Computed values

When Sc3CdAg2Sn3 (Amm2) is calculated with r²SCAN (remark: doubtful: it includes the strain energy of another functional's geometry), the energy of mixing from ScAgSn and ScCdSn in the P-62m structure is -4.431 meV/atom.